{"compound": "HgZnSSe", "space_group": "P2221", "system": "(110) surface, 8.1 Å film", "method": "HSE", "specific surface energy [J/m2]": 0.22}
{"compound": "TaW3Mo8", "space_group": "Immm", "system": "(001) face, 9.4 Å film", "method": "WC", "remark": "doubtful: it includes the strain energy of another functional's geometry", "specific surface energy [J/m2]": 3.77}
{"compound": "CaPtSi", "space_group": "P213", "system": "(001) surface, 6.3 Å film", "method": "HSE", "remark": "doubtful: it includes the strain energy of another functional's geometry", "specific surface energy [J/m2]": 1.34}
{"compound": "TaTi2O6", "space_group": "P-31m", "system": "(11-20) face, 7.4 Å film", "method": "GGA-PBEsol", "specific surface energy [J/m2]": 1.15}
{"compound": "InAl2NAs2", "space_group": "Cm", "system": "(010) face, 5.6 Å film", "method": "r²SCAN+D3(BJ)", "specific surface energy [J/m2]": 0.89}
{"compound": "ZrNi2Cu", "space_group": "I4/mmm", "system": "(100) face, 5.7 Å film", "method": "HSE", "remark": "doubtful: it includes the strain energy of another functional's geometry", "specific surface energy [J/m2]": 2.10}
{"compound": "ScPtAgZn", "space_group": "F-43m", "system": "(110) face, 9.0 Å film", "method": "MACE-MPA-0 (machine-learned potential)", "specific surface energy [J/m2]": 0.88}
{"compound": "AuZn4Ga", "space_group": "P4/mmm", "system": "(110) face, 4.8 Å film", "method": "GGA-PBEsol", "specific surface energy [J/m2]": 0.64}
{"compound": "YZn2Ga2", "space_group": "P4/nmm", "system": "(100) face, 4.1 Å film", "method": "SevenNet-0 (machine-learned potential)", "specific surface energy [J/m2]": 0.90}
{"compound": "Pb3Sn2S2Se3", "space_group": "R3m", "system": "(11-20) face, 8.4 Å film", "method": "PET-MAD-S 1.6 (machine-learned potential)", "remark": "doubtful: the cells may differ in a second way, such as a distortion that only some of them made, so their differences needn't come from the stated change", "specific surface energy [J/m2]": 0.22}
{"compound": "Ba3Ga2", "space_group": "C2/c", "system": "(110) face, 12.3 Å film", "method": "rev-vdW-DF2", "remark": "doubtful: it includes the strain energy of another functional's geometry", "specific surface energy [J/m2]": 0.46}
{"compound": "ordered Ba0.5Ca0.5Au", "space_group": "P4/mmm", "system": "(110) face, 10.6 Å film", "method": "GGA-PBEsol", "specific surface energy [J/m2]": 0.58}
{"compound": "Ga5NAs4", "space_group": "Imm2", "system": "(100) face, 7.7 Å film", "method": "r²SCAN+SOC", "remark": "doubtful: it includes the strain energy of another functional's geometry", "specific surface energy [J/m2]": 0.58}
{"compound": "Hf2NbGa", "space_group": "P4/mmm", "system": "(110) face, 4.9 Å film", "method": "GGA-PBEsol", "specific surface energy [J/m2]": 1.94}
{"compound": "Co3AgCu3", "space_group": "R3m", "system": "(11-20) face, 6.4 Å film", "method": "LDA", "remark": "doubtful: it includes the strain energy of another functional's geometry", "specific surface energy [J/m2]": 2.41}
{"compound": "Cd2ZnS2Te", "space_group": "Imm2", "system": "(010) face, 6.3 Å film", "method": "HSE12+SOC", "remark": "doubtful: it includes the strain energy of another functional's geometry", "specific surface energy [J/m2]": 0.39}
{"compound": "Ta2RuNiSn2", "space_group": "I-42d", "system": "(110) surface, 6.4 Å film", "method": "GGA-PBEsol", "specific surface energy [J/m2]": 2.23}
{"compound": "NbCuAl", "space_group": "I4mm", "system": "(100) face, 7.2 Å film", "method": "GGA-PBEsol", "specific surface energy [J/m2]": 2.40}
{"compound": "BaAgAsTe3", "space_group": "P2_1/m", "system": "(110) face, 3.9 Å film", "method": "r²SCAN+SOC", "remark": "doubtful: it includes the strain energy of another functional's geometry", "specific surface energy [J/m2]": 0.32}
{"compound": "CaAuCuGe2", "space_group": "I-4m2", "system": "(100) face, 10.6 Å film", "method": "HSE", "remark": "doubtful: it includes the strain energy of another functional's geometry", "specific surface energy [J/m2]": 0.99}
{"compound": "V5Al4", "space_group": "I4/mmm", "system": "(110) face, 12.2 Å film", "method": "r²SCAN+D3(BJ)", "remark": "doubtful: it includes the strain energy of another functional's geometry", "specific surface energy [J/m2]": 2.27}
{"compound": "Na5Cl4Br", "space_group": "C2/m", "system": "(110) surface, 11.4 Å film", "method": "SevenNet-l3i5 (machine-learned potential)", "specific surface energy [J/m2]": 0.35}
{"compound": "ScNbGe", "space_group": "I4/mmm", "system": "(001) surface, 7.4 Å film", "method": "HSE12", "remark": "doubtful: it includes the strain energy of another functional's geometry", "specific surface energy [J/m2]": 1.00}
{"compound": "Sn2Te5", "space_group": "C2/m", "system": "(100) face, 17.5 Å film", "method": "SCAN", "remark": "doubtful: it includes the strain energy of another functional's geometry", "specific surface energy [J/m2]": 0.10}
{"compound": "Sr4RhPt", "space_group": "C2/c", "system": "(001) face, 11.1 Å film", "method": "vdW-DF2", "remark": "doubtful: it includes the strain energy of another functional's geometry", "specific surface energy [J/m2]": 0.58}
{"compound": "ZrFe4Si2", "space_group": "P42/mnm", "system": "(001) surface, 9.2 Å film", "method": "r²SCAN+rVV10", "specific surface energy [J/m2]": 2.56}
{"compound": "Y6AuSe5", "space_group": "C2/m", "system": "(010) face, 12.1 Å film", "method": "HSE", "remark": "doubtful: it includes the strain energy of another functional's geometry", "specific surface energy [J/m2]": 0.89}
{"compound": "Sc3RuGa2Al3", "space_group": "P-62m", "system": "(10-10) face, 11.4 Å film", "method": "HSE", "remark": "doubtful: it includes the strain energy of another functional's geometry", "specific surface energy [J/m2]": 1.66}
{"compound": "Ta4Pt", "space_group": "I4/m", "system": "(100) face, 10.6 Å film", "method": "r²SCAN", "specific surface energy [J/m2]": 2.62}
{"compound": "ordered Mg0.2Zn0.8S0.8Te0.2", "space_group": "R3m", "system": "(11-20) face, 5.9 Å film", "method": "PET-MAD-S 1.6 (machine-learned potential)", "specific surface energy [J/m2]": 0.46}
{"compound": "Ca3Mg4La", "space_group": "P4/mmm", "system": "(110) face, 13.8 Å film", "method": "GGA-PBEsol", "specific surface energy [J/m2]": 0.70}
{"compound": "BaPd2Ga", "space_group": "Pmmn", "system": "(010) surface, 13.9 Å film", "method": "r²SCAN+SOC", "specific surface energy [J/m2]": 1.01}